Computed values

hexagonal SnAuSb (P63/mmc, #194) was studied in DFT-PBEsol, where its mass density equals 9.73 g/cc and its density of states at the Fermi level equals 0.189 per eV per atom.